Calculated properties

Task: estimate the r2SCAN+rVV10 result for CaSbTe2 (space group #123).
Answer: reflectivity at 450 nm 45 %, reflectivity at 550 nm 57 %, reflectivity at 633 nm 60 % and reflectivity at 650 nm 59 %

Task: estimate the r²SCAN result for SrInSi (space group P63/mmc).
Answer: reflectivity at 450 nm 43 %, reflectivity at 550 nm 43 %, reflectivity at 633 nm 45 % and reflectivity at 650 nm 46 %